Calculated properties

α-quartz SiO2(0001) with a geminal silanol density of 9.7 nm⁻², intact adsorbed acetic acid, coverage 0.70 × 10¹⁴ cm⁻² by r²SCAN on r²SCAN+rVV10 geometries -> shift of the vacuum level by the adsorbate (relative to the adsorbate-free surface) -0.61 eV
amorphous HfO2 with a surface fluorine density of 6.7 nm⁻², intact adsorbed HF, coverage 0.84 × 10¹⁴ cm⁻² by r²SCAN on r²SCAN+rVV10 geometries (remark: one small patch, and a learned potential made the glass; the surface is metastable, as it has a lower form; at best metastable, as a reacted form is lower; a bond of the surface opens) -> shift of the vacuum level by the adsorbate (relative to the adsorbate-free surface) 0.19 eV
bare, unpassivated (10-10) AlN, intact adsorbed AlEt3, coverage 1.08 × 10¹⁴ cm⁻² by r²SCAN on r²SCAN+rVV10 geometries (remark: partly dissociated, with a bond stretched by over 18%; at best metastable, as a reacted form is lower) -> shift of the vacuum level by the adsorbate (relative to the adsorbate-free surface) -0.51 eV